Computed values

zinc-blende CdTe in F-43m, Ag_Cd center, substitution level 1/16 | GGA-PBE | substitution energy 1.2 eV
tetragonal SiAl7 in P4/mmm, Cd_Si center, substitution level 1/8 | GGA-PBEsol | substitution energy 0.2 eV
Sn3Si3CGe5 in P3m1, Sb substituting for Ge (site 3 of 5), 1 in 15 | GGA-PBE (remark: doubtful: it includes the strain energy of another functional's geometry) | substitution energy 0.8 eV
trigonal AuCu3Sn4 in P-3m1, Fe_Cu center (next to 1 Au, 1 Cu and 6 Sn), substitution level 1/12 | r2SCAN+rVV10 (remark: doubtful: it includes the strain energy of another functional's geometry) | substitution energy 0.6 eV
CdAl2S4 in I41/amd, In substituting for Al, 1 in 8 | PET-OMat-S+D3(BJ) (machine-learned potential) | substitution energy 1.4 eV
hexagonal MoVS4 in P-6m2, Sb_Mo center, substitution level 1/4 | vdW-DF (remark: doubtful: it includes the strain energy of another functional's geometry) | substitution energy 5.5 eV
fluorite-type LuH2 in Fm-3m, Ta substituting for Lu, 1 in 8 | LDA (remark: doubtful: it includes the strain energy of another functional's geometry) | substitution energy 1.8 eV
ordered Sb2S1.5Te1.5, Pb_Sb center (site 2 of 2) in a sheet, substitution level 1/8 | SCAN (remark: doubtful: it includes the strain energy of another functional's geometry) | substitution energy -0.2 eV
GaAl3P3As in Pmm2, Hg substituting for Ga, 1 in 4 | GGA-PBE | substitution energy 2.0 eV
HfZr2CN2 in P-3m1, B substituting for C, 1 in 4 | RPBE (remark: doubtful: it includes the strain energy of another functional's geometry) | substitution energy 0.8 eV
calcite-type GaBO3 in R-3c, Si_B center, substitution level 1/8 | GGA-PBEsol | substitution energy 2.6 eV
Ba2PbHfO6 in P4/mmm, F substituting for O (next to 1 Hf and 1 Pb), 1 in 24 | SevenNet-l3i5+D3(BJ) (machine-learned potential) | substitution energy -1.6 eV
monoclinic KSbSe2 in P2/c, Br_Se center (site 2 of 2), substitution level 1/16 | MACE-MPA-0 (machine-learned potential) | substitution energy -0.7 eV
ordered W0.5Mo0.5Te2, In_Mo center in a sheet, substitution level 1/6 | r2SCAN+rVV10 (remark: doubtful: it includes the strain energy of another functional's geometry) | substitution energy 1.9 eV
ScGeSbTe4 in R3m, Hg substituting for Sb, 1 in 4 | RPBE (remark: doubtful: it includes the strain energy of another functional's geometry) | substitution energy 0.2 eV
α-Li3N, Ni_Li center (6-fold site), substitution level 1/24 | GGA-PBEsol | substitution energy 1.6 eV
CsCl-type SiRu in Pm-3m, Hf substituting for Si, 1 in 16 | GGA-PBEsol (remark: doubtful: it includes the strain energy of another functional's geometry) | substitution energy 0.1 eV
trigonal TiSnSe4 in P-3m1, Nb_Ti center, doped at 1 in 4, biaxially strained by +1% in the (0001) plane | GGA-PBE (remark: doubtful: it includes the strain energy of another functional's geometry) | substitution energy 1.0 eV
LuNbSe4 in P-6m2, Ti substituting for Nb, under -1% of biaxial strain in the (0001) plane, 1 in 4 | MACE-MPA-0 (machine-learned potential) (remark: doubtful: it includes the strain energy of another functional's geometry) | substitution energy -0.6 eV
tetragonal KLiTe in P4/nmm, Pb_Li center, doped at 1 in 8, biaxially strained by +1.5% in the (001) plane | WC (remark: doubtful: it includes the strain energy of another functional's geometry) | substitution energy 3.1 eV
tetragonal BaCu2As2 in I4/mmm, Al_Cu center, substitution level 1/10 | PET-OMAD-S (machine-learned potential) | substitution energy -0.6 eV
monoclinic HfSiC2 in Cm, Al_Si center (site 1 of 4), substitution level 1/12 | TPSS (remark: doubtful: it includes the strain energy of another functional's geometry) | substitution energy 0.5 eV
orthorhombic ordered In0.5Ga0.5As0.5Sb0.5 in Pmm2, Pb_Ga center, substitution level 1/8 | MACE-MPA-0 (machine-learned potential) | substitution energy 0.8 eV
tetragonal ZrO2, N_O center, substitution level 1/16 | GGA-PBEsol | substitution energy 5.5 eV
tetragonal WReO6 in P4/mmm, Nb_W center, substitution level 1/4 | GGA-PBE | substitution energy -0.8 eV
monoclinic ordered Zr0.5Ti0.5Cu in Cm, Li_Cu center (site 1 of 3), substitution level 1/12 | GGA-PBEsol | substitution energy 1.0 eV
α-AlF3 in R-3c, Ga substituting for Al, 1 in 8 | SCAN (remark: doubtful: it includes the strain energy of another functional's geometry) | substitution energy 4.3 eV
Cd2SSe in Pm, P substituting for Se (site 2 of 4), 1 in 8 | GGA-PBE | substitution energy 2.1 eV
ferroelectric NaNO2, S_N center, substitution level 1/8 | GGA-PBEsol | substitution energy -1.5 eV
rhombohedral ordered Zn0.5Cd0.5Ge0.5Si0.5O3 in R3, Cu_Cd center, substitution level 1/4 | PET-OMat-S (machine-learned potential) | substitution energy 1.6 eV
tetragonal PtPdSi in I-4m2, Cu_Pd center, substitution level 1/8 | GGA-PBE (remark: doubtful: it includes the strain energy of another functional's geometry) | substitution energy 1.1 eV
InLiO in P4/mmm, F substituting for O, 1 in 8 | r²SCAN | substitution energy -2.1 eV